Calculated properties

| formula | symmetry | system | method | result |
|---|---|---|---|---|
| Ti2Pt9Pd | P4/mmm | Co substituting for Pt (site 3 of 4), 1 in 18 | DFT (PBEsol) | electronic density of states near the Fermi level (within about 0.4 eV) 0.777 states/eV per atom; DOS spin polarization near EF -5.73 %; largest local spin magnetic moment μ_spin 1.318 μB |
| Zr2CoGe | P21/m | (001) slab, film thickness 20.6 Å | r2SCAN+rVV10 | surface energy 2.02 J m-2 |